Calculated properties

| Compound | Symmetry | Functional | Remark | Density of states within about 0.2 eV of the Fermi energy [states/eV per atom] |
|---|---|---|---|---|
| Cd2Si2As3I3 | Cm | LDA | doubtful | 0.218 |